When complex of one oxygen vacancy and 2 fluorine atoms near the m-HfO2(001)/a-SiO2 interface (d = 5.9 Å from interface 1 into m-HfO2) is calculated with HSE06 (remark: one site in one model; its depth differs with its charge), the total spin magnetic moment (q = -1) is 1 Bohr magnetons and the largest atomic Hirshfeld spin population, on Hf, charge state -1 is 0.28 Bohr magnetons.

We ran PBEsol on HSE06 geometries on substitutional calcium on the gallium site in gallium nitride (charge +1, spin 1, about Cs symmetry, nucleus: Ga with 4 N at 1.93 to 1.95 Å, 3.4 Å from the atom with the most spin, mean of 2 alike) and found that its nuclear quadrupole coupling constant (NQCC) of gallium-69 is -2.69 MHz and its Voronoi atomic spin population ρ is -0.001 electrons.